DFT results

According to transition-state theory on rev-vdW-DF2 with r²SCAN+rVV10's prefactor, a single V adatom on graphene (remark: the same calculation in r2SCAN+rVV10 missed its lab check on barriers; a closer site of lower spin may have been missed) has a jump rate per path along the easiest diffusion direction at 25 °C of 2.4e+08 s⁻¹, a jump rate per path along the easiest diffusion direction at 100 °C of 1.4e+09 s⁻¹, a jump rate per path along the easiest diffusion direction at 250 °C of 1.1e+10 s⁻¹ and a jump rate per path along the easiest diffusion direction at 400 °C of 3.3e+10 s⁻¹. According to transition-state theory on r²SCAN+rVV10, a single Pt atom adsorbed on Ir(111) at a biaxial strain of −3% (remark: not checked against measurements) has a jump rate per path along the easiest diffusion direction at 25 °C of 2.5e+07 s⁻¹, a jump rate per path along the easiest diffusion direction at 100 °C of 2.3e+08 s⁻¹, a jump rate per path along the easiest diffusion direction at 250 °C of 3e+09 s⁻¹ and a jump rate per path along the easiest diffusion direction at 400 °C of 1.2e+10 s⁻¹.